DFT results

β-phase Si3N4(0001) at coverages of 6.0 NH2 nm⁻² and 6.0 NH nm⁻², reaction N-H* + [Cu(iPr-amd)]2 → N-Cu2(iPr-amd)* + HiPr-amd (first ligand exchange; iPr-amd = N,N'-diisopropylacetamidinato), 1.50 nm² cell
functional: rev-vdW-DF2//r2SCAN+rVV10
remark: r2SCAN+rVV10 missed its lab check on barriers
largest energy rise from any state to any later state along the reaction coordinate, including product desorption: 1.65 eV

a-InGaZnO (In:Ga:Zn = 1:1:4), O atom (bonded to 1 In, 1 Ga and 2 Zn; 3.19 Å from the defect) at interstitial H (charge +1; as a hydroxyl; nearest metals Zn at 2.4 Å, Zn at 2.5 Å, Zn at 2.5 Å, Zn at 2.7 Å and In at 3.2 Å)
functional: r²SCAN
remark: such values missed their lab check; a learned potential made the glass
¹⁷O quadrupolar coupling constant C_Q: -2.64 MHz
electric field gradient asymmetry parameter: 0.78

NbSi2 (P6222), O migration by the interstitial mechanism, in the fastest direction, within the (001) plane
functional: r2SCAN + harmonic transition-state theory
remark: not checked against measurements; reaching this path from the most stable site may cost more
log10 of the diffusion coefficient in m²/s at 100 °C: -14.3
log10 of the diffusion coefficient in m²/s at 400 °C: -11.0
log10 of the diffusion coefficient in m²/s at 800 °C: -9.4
effective activation energy of diffusivity, −kB d(ln D)/d(1/T), at 400 °C: 0.56 eV
log10 of the diffusion pre-exponential factor D0 (m²/s) at 400 °C: -6.9

wurtzite ZnO (P63mc), Pd on Zn's site, charge 0, spin 1, about Cs symmetry, nucleus: Zn with 4 O at 1.97 to 1.98 Å, 3.2 Å from the atom with the most spin
functional: DD-PBE0 on HSE06 geometries
CQ(⁶⁷Zn): 3.14 MHz
Voronoi spin population of the atom: 0.002 electrons